## T-phase (P42/nmc) HfO₂ (101) film with 6 layers of metal ions and vacuum on both sides, 3.6 × 3.6 × 5.2 Å indexing cell, bare, 1 Hf replaced by Zr per 45 Å² cell, dopants in the middle layers
r²SCAN+rVV10 results
remark: not checked against measurements; the doped film is only metastable
mean doping-induced bond-vector change in cation layer 1 from the surface, averaged over both faces: 0.01 Å
mean doping-induced bond-vector change in cation layer 2 from the surface, averaged over both faces: 0.00 Å
mean doping-induced bond-vector change in cation layer 3 from the surface, averaged over both faces: 0.01 Å

## AlN, V_N–Si_Al pair, N↑ − N↓ equivalent to 0 μB at q = -2 and 1 μB at q = -3
HISS results
remark: one charge is never the lowest (negative U); such values missed their lab check
vertical optical transition energy for electron ionization at q = -3: 2.23 eV
vertical photoluminescence energy for hole capture at charge -3: 4.39 eV

## scission of the Si-N bond of Si(OH)₃-NHSiH₃ (a Si3N4 model cluster) by OH⁻ in aqueous solution, 2 added explicit waters, c(etchant) = 1 mol/L, along the associative path
ωB97M-V/SMD//B3LYP-D4 results
remark: this method missed its lab check; the change with temperature is unreliable; ωB97M-V's Si-N barriers are far below those from measured etch rates
Gibbs free energy barrier at 80 °C (largest rise from the reactants or any preceding minimum): 55.1 kJ mol⁻¹
log10 of the Eyring rate constant per bond (s⁻¹) at 80 °C and 1 M etchant: 4.7

## Co(0001) with 10.7 F/nm² on the terrace, etch step *CoF + *F → CoF2(g) (the Co is an adatom, and takes F from the terrace), in-plane supercell area: 0.84 nm2
RPBE//r²SCAN+rVV10 results
remark: not checked against measurements; its electronic state is in doubt; no saddle was found; the open-shell product is less sure
overall barrier including desorption (largest rise from any state to a later one): 0.60 eV